DFT results

| formula | symmetry | theory | lowest zone-center optical phonon frequency (negative if imaginary) [1/cm] |
|---|---|---|---|
| CaYCuZn | F-43m | WC | 62.91 |